First-principles data

Crystal  Symmetry  System  Method  Valence band maximum below the vacuum level [eV]
wurtzite MgTe  P63mc  (10-10) surface, 11.9 Å film  LAK  6.12